Task: estimate the SevenNet-0+D3(BJ) (machine-learned potential) result for In4TeSeS2 (R3m) (+3.38% shear strain between [1-100] and [0001]).
Answer: strain energy E$_s$ -0.020 meV per atom and stress in shear 0.131 GPa